Simulation summary

tetragonal CsRbSCl6 (P4/nmm, #129) / DFT-LDA (remark: doubtful: it includes the strain energy of another functional's geometry) / heat of formation -1.30 eV/atom
hexagonal Li2MgGa (P6_3/mmc, #194) / DFT (PBE) / heat of formation -0.15 eV/atom
tetragonal SrCaRu2O6 (P4/mmm, #123) / DFT (PBE) / heat of formation -1.71 eV/atom
trigonal HfZrSO (P3m1, #156) / DFT-LDA / heat of formation -2.27 eV/atom
rhombohedral Sb2Te3 (R-3m, #166) / r2SCAN meta-GGA (remark: doubtful: it includes the strain energy of another functional's geometry) / heat of formation -0.11 eV/atom [observed: formation enthalpy = -56.5 kJ/mol, or -0.117 eV/atom (rhombohedral, 298 K)]
cubic AgMoO3 (Pm-3m, #221) / WC (remark: doubtful: it includes the strain energy of another functional's geometry) / heat of formation -1.37 eV/atom
tetragonal Hf3SnO8 (P-4m2, #115) / r2SCAN meta-GGA (remark: doubtful: it includes the strain energy of another functional's geometry) / heat of formation -3.34 eV/atom
monoclinic Ti2NbMoC4 (P2/m, #10) / DFT (PBE) / heat of formation -0.64 eV/atom
trigonal ordered Ga0.5Al0.5P (P3m1, #156), 38% unlike-species pairs, P3m1 ordering / RPBE / heat of formation -0.52 eV/atom
orthorhombic Cs2Pd3Se4 (Fddd, #70) / DFT (PBEsol) / heat of formation -0.74 eV/atom
monoclinic LaScSi2O7 (C2, #5) / DFT (PBE) / heat of formation -3.19 eV/atom
hexagonal TaMoB4 (P-6m2, #187) / DFT (PBE) / heat of formation -0.54 eV/atom
tetragonal CsTlNb2O7 (P4/mmm, #123) / DFT (PBE) (remark: doubtful: it includes the strain energy of another functional's geometry) / heat of formation -2.02 eV/atom
B20 NiSi / SevenNet-0 (machine-learned potential) / heat of formation -0.45 eV/atom [observed: NiSi (Pnma): formation enthalpy = -85.772 kJ/mol]
monoclinic Ti3PtSi4 (Pm, #6) / PET-OMat-S (machine-learned potential) / heat of formation -0.59 eV/atom
cubic BaTaO3 (Pm-3m, #221) / SCAN / heat of formation -3.13 eV/atom
SrBaHfZrO6 (P4/mmm) / DFT-LDA (remark: doubtful: it includes the strain energy of another functional's geometry) / heat of formation -3.67 eV/atom
trigonal AlBNAs (P3m1, #156) / PET-OMat-S (machine-learned potential) (remark: doubtful: it includes the strain energy of another functional's geometry) / heat of formation -0.32 eV/atom
GaAl4N5 (R3m) / DFT (PBE) / heat of formation -1.18 eV/atom
ZrSi2O6 (C2/c) / DFT (PBE) / heat of formation -3.00 eV/atom
tetragonal HfO2 / DFT-LDA / heat of formation -4.02 eV/atom [observed: HfO2 (phase not stated): formation enthalpy = -271 kcal/mol, or -3.92 eV/atom (298 K)]
Pt2Ni3Cu5 (C2/m) / WC (remark: doubtful: it includes the strain energy of another functional's geometry) / heat of formation -0.06 eV/atom
cubic perovskite CsGeI3 / DFT-LDA (remark: doubtful: it includes the strain energy of another functional's geometry) / heat of formation -1.12 eV/atom
trigonal HfZr2CN2 (P3m1, #156) / AM05 / heat of formation -1.58 eV/atom